Computed values

* non-crystalline Si$_{3}$N$_{4}$ with 4.3 surface NH$_{2}$ and 4.3 surface NH per square nanometer, reaction Mo(CO)6 → MoC6O6(NH2)* (in which the surface's Si-N bond parts, with what it took from the surface in brackets) at a full inhibitor layer of butyltrihydroxysilane (bound by Si(nBu)(OH)3 + NH2* → SiC4H11O3* + NH3; 3.4 per nm²), 1.16 nm² periodic slab, gas held at 10 Pa: transition-state theory on rev-vdW-DF2//r2SCAN+rVV10 (remark: not checked against measurements; from a constrained structure, not a true saddle; its edge-sharing tetrahedra may be unusually reactive; one patch of a glass that a learned potential made; the slab has a lower form; with estimated vibrations) log10 of the rate constant of the reaction from the adsorbed state in s⁻¹ (250 °C) -30.5